Calculated properties

Cs₂InBiI₆ [Fm-3m, #225] / evGW0@r2SCAN / calculated smallest direct gap: 0.975 eV
LaAlF₆ [Fm-3m, #225] / DFT-HSE06 / calculated smallest direct gap: 9.277 eV
CaZrSeO₆ [P312, #149], biaxially strained by -0.8% in the (11-20) plane / DFT-HSE06 / calculated smallest direct gap: 4.105 eV / energy relative to the unstrained cell: 1.342 meV/atom / mean in-plane stress, positive in tension: -1.382 GPa
AlAu₃O₆ [C2/m, #12], uniaxial [010] strain of -1% / DD-r2SCANH / calculated smallest direct gap: 2.695 eV